DFT (PBE) predicts that MoMnCo21B6 (F-43m) has a volume of 10 Å³/atom. PET-OMat-S (machine-learned potential) predicts that RuNi2AgAl4 (R-3m) (+1.2% (0001) biaxial strain) has a volume of 14 Å³/atom. WC predicts that GeSiS4 (I-4) (+3.6% [110] uniaxial strain) has a volume of 23 Å³/atom. DFT (PBEsol) predicts that Ag5PBr2 (R-3m) has a volume of 22 Å³/atom. DFT (PBEsol) predicts that InGaAsSb (R3m) has a volume of 29 Å³/atom. DFT (PBE) predicts that Sn3GeO8 (Cmmm) has a volume of 12 Å³/atom. MACE-MPA-0 (machine-learned potential) predicts that Zn8S7Se (P3m1) has a volume of 21 Å³/atom. DFT (PBE) predicts that GaAl2P2As (P3m1) has a volume of 22 Å³/atom. DFT (PBE) predicts that La2NiZnSb4 (P-4m2) (-0.8% (110) biaxial strain) has a volume of 25 Å³/atom. PBE+U predicts that LiTmMnO4 (P4/nmm) has a volume of 11 Å³/atom. PBE+D3(BJ) predicts that Pt3S2Se4 (P-3m1) (-1.5% [11-20] uniaxial strain) has a volume of 19 Å³/atom. DFT (PBEsol) gives NbW3 (P4/mmm) a volume of 16 Å³/atom.